Computed values

1. O3 adsorbed on amorphous SiO2 with 4.1 OH per nm², coverage 0.69 per nm², intact: rev-vdW-DF2//r2SCAN+rVV10 (remark: the same calculation in r2SCAN+rVV10 missed its lab check; one small patch, and a learned potential made the glass; the surface is metastable, as it has a lower form) electronic adsorption energy ΔE_ads, exothermic negative -0.31 eV